| formula | space group | system | theory | work function [eV] |
|---|---|---|---|---|
| Ca<sub>2</sub>PdAl<sub>3</sub>(10-11) surface | P6<sub>3</sub>/mmc, hexagonal | terminated by Ca over Ca and 2 Al | DFT-r2SCAN | 2.20 |